First-principles data

We ran CCSD(T) with measured sublimation enthalpies on the reaction NiCp(NO)(g) + 1/2 (CH3)3CNH2(g) → Ni(s) + 9/4 C2H4(g) + 3/2 HCN(g) + CO(g) and found that its reaction enthalpy at 298 K is 1.19 eV.
We ran r²SCAN on HSE06 geometries on Mg on Al's site next to Zr on Al's site in wurtzite AlN in P63mc (charge +1, spin 1/2, about Cs symmetry, nucleus: Al with 4 N at 1.87 to 1.91 Å, 1.91 Å from the atom with the most spin) and found that its ²⁷Al CQ is 4.85 MHz and its Voronoi spin population of the atom is -0.004 electrons.
We ran PBEsol on rescaled r²SCAN geometries on B at a vacancy trap on the Zr sublattice of orthorhombic zirconium disilicide (ZrSi2) in Cmcm (nearest neighbours of B: 3 Si, 1 Zr, off-lattice Si, with vacancy formation, α-rhombohedral B reference, extracted Zr to elemental Zr) (remark: not checked against measurements) and found that its solution energy without ZPE correction is 4.50 eV.
When gaseous Ti(OMe)4(NHMe2) (name: (dimethylamine)tetramethoxotitanium) is calculated with binary-encounter-Bethe (BEB) theory on G0W0 levels//ωB97X-D3(BJ) (remark: not checked against measurements), the Maxwellian electron-impact ionization rate coefficient at Te = 2 eV is 7.7e-16 m³/s, the Maxwellian electron-impact ionization rate coefficient at Te = 3 eV is 6.3e-15 m³/s, the Maxwellian electron-impact ionization rate coefficient at Te = 5 eV is 4.1e-14 m³/s and the Maxwellian electron-impact ionization rate coefficient at Te = 10 eV is 2.2e-13 m³/s.
We ran optB88-vdW//rev-vdW-DF2 on the reaction Co(acac)2(g) + 2 SiH3CH3(g) → CoSi2(s) + 8/5 CH2CCCCH2(g) + 4 CO(g) + 49/5 H2(g) (acac: acetylacetonate) (remark: this method missed its lab check, putting depositions too far uphill) and found that its reaction energy (electronic) is 12.05 eV, its Gibbs free energy of reaction at 200 °C and 1 bar partial pressure of each gas is 2.15 eV, its Gibbs free energy of reaction at 300 °C and 1 bar partial pressure of each gas is 0.49 eV and its Gibbs free energy of reaction at 400 °C and 1 bar partial pressure of each gas is -1.20 eV.
We ran r²SCAN ΔSCF on a Zn atom (neighbours O at 1.92, 1.93, 1.97 and 1.99 Å; nearest metal Ga at 3.14 Å; 2.4 Å from the defect) at interstitial H (charge +1; as a hydroxyl; nearest metals Zn at 2.4 Å, Ga at 2.4 Å, Zn at 2.6 Å, In at 2.7 Å and Ga at 3.3 Å) in In-Ga-Zn oxide (amorphous, 1:1:4 metal atomic ratio) (remark: not checked against measurements; a learned potential made the glass; includes a lasting rearrangement of the glass; without the cell's charged background, about 0.2 eV higher per unit of positive charge) and found that its Zn 2p core-level binding energy shift relative to the Zn average in the defect-free film is 0.15 eV.
When the CH3CH2OH* → CH2CH2OH* + H* step on the (0001) facet of Ru precovered with 1.3 COD per nm² (1.59 nm² cell, cod: 1,5-cyclooctadiene) is calculated with RPBE//rev-vdW-DF2 (remark: not checked against measurements), the reaction energy relative to isolated adsorbed species, without coadsorbate interactions is 0.22 eV.
We ran PBEsol ΔSCF on r²SCAN geometries on the (B_Si + K_i) complex in α-quartz silicon(IV) oxide in P3221 (charge 0, atom: B with 4 O at 1.43 to 1.53 Å, part of the defect) (remark: such values missed their lab check, which had only other elements) and found that its ΔEB(B 1s) relative to B_Si (q = -1) is 1.11 eV.
When interstitial H in amorphous In-Ga-Sn oxide (In:Ga:Sn = 1:1:1) (charge -1, as a hydroxyl whose O is bonded to In at 2.20 Å, In at 2.23 Å, Ga at 2.30 Å, with the next O 1.88 Å from H) is calculated with r2SCAN (remark: a learned potential made the glass; this method's wavenumbers just missed their lab check), the harmonic wavenumber of the O–H stretching mode is 3532 1/cm, the d(O–H) is 0.974 Å and the Bader charge on H is 0.59 e.
When the reactant complex of the gas-phase ligand exchange ScCl3 + Si(CH3)3(N(CH3)2) → Sc(N(CH3)2)Cl2 + SiCl(CH3)3 (singlet state) is calculated with PW6B95-D3(BJ)//ωB97X-D3(BJ) (remark: not checked against measurements), the enthalpy relative to the separated reactants at 298 K is -171.1 kJ/mol.
We ran r²SCAN+rVV10//rev-vdW-DF2 on PF3-precovered Ir(111) (2.9 PF3 per nm²) with adsorbed N2H4 (supercell area of 1.03 nm²) (remark: the same calculation in rev-vdW-DF2 missed its lab check on clean surfaces) and found that its binding energy to the surface (negative if bound) is -2.00 eV and its ΔE_ads relative to the clean surface (positive = weaker adsorption) is 0.00 eV.
We ran HSE06 on r²SCAN geometries on an O atom (bonded to 3 Ga; 3.12 Å from the defect) at an O vacancy holding two H (charge +2; as one H on metal and a hydroxyl; the missing O was bonded to 3 Ga; nearest metals Ga at 1.8 Å, Ga at 1.8 Å, Ga at 2.3 Å, Ga at 2.9 Å and Ga at 3.3 Å) in Ga2O3 in the amorphous state (remark: such values missed their lab check; a learned potential made the glass) and found that its NQCC C_Q for ¹⁷O is 5.94 MHz.